amorphous SiO₂ surface with an OH density of 4.1 nm⁻², reaction Ru(PhEt)(Et-chd) → Ru(PhEt)* + Et-chd (Ru(PhEt)(Et-chd) = (1-ethyl-1,4-cyclohexadiene)(ethylbenzene)ruthenium) at a full inhibitor layer of (dimethylamino)trimethylsilane (bound by SiMe3(NMe2) + H* → SiC3H9* + C2H7N; 2.8 per nm²), less one molecule per cell,, 1.45 nm² cell by r2SCAN+rVV10 (remark: not checked against measurements; from a constrained structure, not a true saddle; one patch of a glass that a learned potential made; the constraint may raise the top; the slab has a lower form; the top is only rough) → E_TS relative to the separated reactants 2.46 eV, barrier height measured from the adsorbed state 3.32 eV, inhibitor-induced shift in transition-state energy (inhibited minus uninhibited surface, each at its best site) 2.16 eV